Computed values

Cs3U2O6(PO4) (space group C2/c) was studied in r²SCAN, where its convex hull distance ΔE_hull equals 0.0 meV per atom, its E_coh per atom equals 5.70 eV/atom, its mass per unit volume equals 5.59 g/cm3 and its formation energy with SOC equals -2.924 eV/atom.
Within HSE06+SOC, AgCuHgGeSe4 (space group I-4) is found to have an electron effective mass of 0.07 m0.
Within r²SCAN, La2Ir2In (space group C2/c) is found to have an ε′(633 nm) of 2.0 and an imaginary permittivity ε″ at 633 nm of 19.
Within r2SCAN+SOC, AGGS (AgGaGeS4) (space group I-4) is found to have a r²SCAN bandgap including SOC of 2.30 eV. In experiments on AgGaGeS4 (Fdd2), the band gap is 2.95 eV.
PdNpCl6 (space group C2/m) was studied in r2SCAN+rVV10 shifted to the HSE06 gap, where its computed absorption edge offset above E_g equals 0.16 eV, its photon energy at which the direct absorption coefficient reaches 10 μm⁻¹ equals 2.86 eV, its optical absorption coefficient for vertical transitions at a wavelength of 589 nm equals 0.00 per μm and its η_max of an ideal 0.5 μm thick solar cell (direct transitions only) equals 8.6 %.
BiCr2TiO8 (space group Cmmm) was studied in r2SCAN+U, where its density of states at the Fermi level equals 0.19 per eV per atom.
Within r2SCAN+rVV10, Cs6PbI8 (space group R-3) is found to have a Bader partial charge averaged over Cs sites of 0.81 e, a Bader partial charge averaged over Pb sites of 1.02 e and a Bader partial charge averaged over I sites of -0.74 e.
Within r²SCAN, TiNi12Si3 (space group P4/mmm) is found to have an ε′(633 nm) of -11 and an imaginary permittivity ε″ at 633 nm of 35.
Within r²SCAN, Sr2ZnPtO6 (space group P21/c) is found to have a density of states at the Fermi energy including spin-orbit interaction of 0.25 per eV per atom.
Y5Ir2In4 (space group Pbam) was studied in r²SCAN, where its density of states at the Fermi level equals 0.53 per eV per atom.
Within r²SCAN, Hf3Mn2Rh (space group P4/mmm) is found to have a plasma frequency of 3.41 eV, a √⟨v_F²⟩ of 3.32 ×10⁵ m/s, a figure of merit ρ_0λ of 16.1 ×10⁻¹⁶ Ω m², a lowest plasma frequency ω_p of 2.97 eV, a plasma frequency along the direction where it is highest of 3.61 eV and a resistivity × MFP along the best axis of 13.6 ×10⁻¹⁶ Ω m².
Within r2SCAN+rVV10, Sn3SbTe4 (space group I4/mmm) is found to have an unscreened plasma energy of the conduction electrons of 4.06 eV, a minimum unscreened ħω_p over polarizations of 3.35 eV, a lowest bulk plasmon energy of 5.49 eV, a plasmonic figure of merit −ε′/ε″ at 633 nm of 0.83, a solar absorptance α_s (opaque) of 27 % and a luminous transmittance of a 10 nm thick film of 14 %.
Nb4AuGeC2 (space group P-6m2) was studied in r²SCAN, where its bulk modulus equals 198 GPa.
Within r²SCAN, RhIr5 (space group P4/mmm) is found to have a density of states at the Fermi level of 0.90 per eV per atom.
AgBiGe2O6 (space group C2/c) was studied in r2SCAN shifted to the HSE06 gap, where its photon energy at which the direct absorption coefficient reaches 1 μm⁻¹ equals 3.96 eV, its computed absorption edge offset above E_g equals 0.17 eV, its photon energy at which the direct absorption coefficient reaches 10 μm⁻¹ equals 4.42 eV, its optical absorption coefficient for vertical transitions at a wavelength of 589 nm equals 0.00 per μm and its η_max of an ideal 0.5 μm thick solar cell (direct transitions only) equals 0.0 %.
NbNiCuZn (space group P4mm) was studied in r²SCAN, where its reflectivity at 450 nm equals 43 %, its reflectivity at 550 nm equals 50 %, its reflectivity at 633 nm equals 61 % and its reflectivity at 650 nm equals 62 %.